Simulation summary

Within r2SCAN on r2SCAN+rVV10 geometries, a C atom (bonded to 3 H and C) of intact adsorbed HNEtMe on clean NiSi(010) slab (Miller indices referred to the Pnma cell with b shortest) (surface concentration Γ = 0.89 nm⁻²) (remark: the thin slab distorts; the surface is metastable, as it has a lower form; the hole is probably overscreened in this small cell) is found to have a Bader charge on core-ionised C, counting the hole's positive charge of -1.13 e and a core-hole-induced increase in the adsorbate's Bader electron count (overestimates CT) of 0.37.

I in place of one Zr atom 4.6 Å below the Si-terminated ZrSi2(021) surface (axes c < a < b, I relaxes off the site) was studied in rev-vdW-DF2 (remark: a host atom moved far off its site), where its height h of I above the top atoms of the bare surface equals -3.68 Å, its shift of I from its lattice site equals 1.03 Å, its I–Si NN distance equals 2.64 Å, its atoms-in-molecules (AIM) charge of iodine equals -0.34 e and its maximum host-atom displacement Δr_max equals 1.22 Å.

gaseous Si(SiH3) (name: (silyl)silicon) was studied in r2SCAN-D4//ωB97X-D3(BJ) (remark: not checked against measurements), where its IP_vert equals 7.97 eV, its vertical first electron affinity equals 1.81 eV, its adiabatic electron affinity (EA_a) equals 1.96 eV and its negative-ion vertical detachment energy equals 2.04 eV.

Within r2SCAN + T-matrix and Boltzmann transport, the Mo_Zn defect in wurtzite zinc oxide (No. 186) (+4 charge state, 1 × 10²⁰ defects per cm³, excluding phonon scattering by free carriers) (remark: this method missed its lab check on dopants that give free carriers; the change in the bonds probably reaches beyond the atoms calculated; the longest shear waves are probably too slow; rough, as a distortion around the defect is nearly unstable) is found to have an average defect scattering rate of 0.5 THz phonons from mass contrast alone of 0.0028 ns⁻¹ and an average defect scattering rate of 1 THz phonons from mass contrast alone of 0.045 ns⁻¹.

Within r2SCAN meta-GGA, AlN:Sc (33.3 cat%), layered hexagonal structure with the layers fixed flat (in-plane cell vectors of the wurtzite phase's (0001) plane scaled by +2% biaxial strain, one special quasi-random Al₃₂Sc₁₆N₄₈ cell) (remark: not checked against measurements) is found to have an a-axis lattice constant of 3.329 Å and a unit-cell edge c of 4.410 Å.

Within DD-r2SCAN + one-dimensional multiphonon theory with HSE06 coupling, the Hᵢ defect in beta-silicon nitride (No. 176) (M_tot = 1 μ_B at q = 0, M_tot = 0 μ_B at q = -1, metastable state at q = 0) (remark: one charge is never the lowest (negative U); from an extrapolated curve; near or past the s-wave limit, so it only shows fast capture; such values missed their lab check badly, and real capture can be far faster) is found to have a hole capture cross-section σ_p at room temperature via direct multiphonon emission, defect charge q = -1 before capture of 1.7e-14 cm².

Within r2SCAN meta-GGA, an O atom (neighbours Ga at 1.85 Å (which has 3 O), Ga at 1.90 Å (4 O), In at 2.19 Å (5 O); 3.07 Å from the defect) at an O vacancy (charge +1; the missing O was bonded to 1 In, 1 Ga and 2 Zn; nearest metals Ga at 1.9 Å, Zn at 2.2 Å, Zn at 2.3 Å, In at 2.5 Å and Zn at 3.3 Å) in amorphous InGaZnO4 (remark: not checked against measurements; a learned potential made the glass; it may ionize in a larger cell; this form is never the stable one in HSE06) is found to have a ¹⁷O isotropic hyperfine coupling constant of -68.2 MHz, a ¹⁷O hyperfine principal value (smallest in magnitude) of -60.6 MHz, an intermediate-magnitude principal value of the ¹⁷O hyperfine tensor of -60.7 MHz and a largest-magnitude principal value of the ¹⁷O hyperfine tensor of -83.2 MHz.

Within RPBE, Σ5 (310)[001] symmetric tilt grain boundary in fcc Ag (remark: not checked against measurements) is found to have a work of separation into two free surfaces of 0.94 J/m².

The Co_B defect in cubic boron arsenide (No. 216) (-1 charge state with 3 unpaired e⁻) was studied in PBEsol (partly with r2SCAN force constants) + T-matrix (remark: not checked against measurements; leaves out scattering by the defect's spin or reorientation; from a small supercell, whose images affect the defect strongly), where its phonon-scattering resonance frequency f_res equals 3.4 THz.

Within r2SCAN+rVV10, the polar Pca2₁ phase of HfO₂ with 3.12 cat.% Ta and N on 1.56% of anion sites (fully relaxed, single Hf₃₁TaO₆₃N SQS) is found to have an average low-frequency dielectric constant at constant strain of 21.4, a static relative permittivity ε_r along the long axis a at constant strain of 19.0, a static dielectric constant along b at fixed strain of 23.2 and a polar-axis (c) static dielectric constant, strain-clamped of 22.0.

Within r2SCAN+rVV10, the reaction O-[C6H15Si]* + HfCp(NMe2)3 → O-Hf(C5H5)(NMe2)2* + [C6H15Si]NMe2 (HfCp(NMe2)3 = (cyclopentadienyl)tris(dimethylamido)hafnium) at a full inhibitor layer of butyl(dimethylamino)dimethylsilane (bound by SiMe2(nBu)(NMe2) + H* → SiC6H15* + C2H7N; 2.1 per nm²), less one molecule per cell, on amorphous SiO₂ film surface with an areal OH density of 4.1/nm² (slab cell with a surface area of 1.45 nm²) (remark: not checked against measurements; one patch of a glass that a learned potential made; the separated products may be too high; the slab has a lower form) is found to have an E(separated products) − E(separated reactants) of -0.45 eV.

A neutral P atom on Si's site in clean Si(001)-2x1 (lateral cell area of 2.36 nm²) was studied in rev-vdW-DF2//r2SCAN+rVV10 (remark: r2SCAN+rVV10 missed its lab check), where its E_seg, 9th → 1st (outermost) layer (negative if favorable) equals -0.92 eV, its segregation energy to the 2nd atomic layer from the 9th (negative = energetically favored) equals -0.33 eV, its segregation energy from layer 9 to layer 3 (between dimer rows), negative if favorable equals -0.01 eV, its ΔE_seg (L9 → L3, sub-dimer-row site), <0 favourable equals -0.44 eV, its E_seg(9→4), inter-row site, negative = favourable equals -0.06 eV and its E(layer 4, under a dimer row) − E(layer 9) equals -0.46 eV.